Q: What does SevenNet-l3i5 (machine-learned potential) give for monoclinic Sr2CuWO6 (C2/m)?
A: The incompressibility is 98 GPa.

Q: What does PET-MAD-S 1.6 (machine-learned potential) give for trigonal SiSeO (P31)?
A: The Hill shear modulus is 28.30 GPa, the Hill-averaged Young's modulus is 70.43 GPa, the elastic stiffness c11 is 72.28 GPa, the elastic stiffness c12 is 27.38 GPa, the elastic stiffness c13 is 30.62 GPa and the elastic stiffness c33 is 95.14 GPa.

Task: estimate the r2SCAN meta-GGA result for Mg2HgZnS4 (Cm) (-3% biaxial strain in the (010) plane).
Answer: strong-absorption edge at α = 10 × 10⁴ cm⁻¹ 2.861 eV, optical reflectivity at a wavelength of 589 nm 20.49 %, index of refraction at 589 nm 2.635, imaginary part of the refractive index at 589 nm 0.203, index of refraction at 193 nm 2.746 and imaginary part of the refractive index at 193 nm 1.495

Task: estimate the optB88-vdW result for monoclinic K2CAs2 (C2/m).
Answer: volume 30.6 Å^3/atom

Task: estimate the rev-vdW-DF2 result for triclinic C4H5N3Se (P-1) (under an applied pressure of 4.5 GPa).
Answer: volume 9.0 Å^3/atom

Task: estimate the DFT (PBEsol) result for monoclinic Y4CoCuPd (P2/m).
Answer: incompressibility 72 GPa

Task: estimate the HSE06+D3(BJ) result for trigonal HfS2O6 (P-3m1).
Answer: theoretical energy gap 5.60 eV

Q: What does PET-OMat-S (machine-learned potential) give for orthorhombic Co5Ga6 (Immm)?
A: The formation energy per atom is -0.27 eV atom⁻¹.